Compound, Symmetry, Case, experiment, Functional, Remark, Result
cubic MgScIrGe, F-43m, -, -, MS0, doubtful: the gap is so narrow that the bands may be inverted, hole mass (harmonic mean over directions) 0.362 m_e
orthorhombic TaNb2Cr2Mo, Cmmm, +2.4% (010) biaxial strain, -, CHGNet 0.3.0 (machine-learned potential), -, "energy relative to the unstrained cell 12.11 meV/atom; mean in-plane stress, positive in tension 4.853 GPa"
trigonal Ni2CuAl2, P3m1, -, -, r²SCAN+rVV10, -, "density of states within about 0.2 eV of the Fermi level 0.540 states/eV per atom; Drude plasma energy (mean over directions) 6.218 eV; Drude plasma energy (in the basal plane) 6.832 eV; Drude plasma energy (along c) 4.759 eV; resistivity times mean free path, ρλ (mean over directions) 8.090 10⁻¹⁶ Ω m²; resistivity times mean free path, ρλ (in the basal plane) 7.085 10⁻¹⁶ Ω m²"
tetragonal IrCuZn4, P4/mmm, -, -, PET-OMAD-S (machine-learned potential), without LO-TO splitting, top optical phonon 213 cm-1
La3ScO, Pm-3m, -, -, PET-OMAD-S (machine-learned potential), -, longitudinal speed of sound in a polycrystal 3.533 km/s; transverse speed of sound in a polycrystal 1.635 km/s; elastic Debye temperature 184.7 K
Ta4W2Mo3, P-3m1, -, -, DFT-HSE06, doubtful: it includes the strain energy of another functional's geometry, energy of formation -0.16 eV/atom
GaAl2N2P, P3m1, -, -, DFT (LDA), -, density of states within about 0.2 eV of the Fermi level 0.091 states/eV per atom
trigonal AlAu2Cu9, P-3m1, -, -, r²SCAN+D4, -, energy of formation -0.07 eV/atom
monoclinic Nb10SnPb, C2/m, -, -, DFT-PBEsol, -, density of states within about 0.4 eV of the Fermi level 0.827 states/eV per atom
trigonal Mg2ZnO3, P3m1, at 6 GPa, -, DFT-HSE06, -, calculated smallest direct gap 3.757 eV
spinel Mg2GeO4, -, at 3 GPa, "Mg2GeO4 (spinel, Fd-3m): optical gap 5.1 eV (film, spectroscopic ellipsometry)", WC, -, calculated band gap 3.25 eV
hexagonal LiTaTe2, P6_3/mmc, -, -, DFT-PBEsol, without LO-TO splitting, top optical phonon 341 cm-1
orthorhombic NiCuAl, Imma, using the TiCuAl cell parameters, -, DFT-r2SCAN, -, lowest optical phonon at the zone centre (negative if imaginary) -91.24 cm⁻¹
Rh2Ga2Ge, P-3m1, -, -, SevenNet-0 (machine-learned potential), without LO-TO splitting, top optical phonon 204 cm-1
trigonal ZnCd5Se6, P31m, -, -, DFT-r2SCAN, -, highest zone-centre vibration of the computed cell 201.5 cm⁻¹; energy of mixing from CdSe and ZnSe in the P63mc structure 4.013 meV/atom
monoclinic InGa3AsSb3, Pm, -, -, DFT-PBEsol, -, volume 28.5 Å³/atom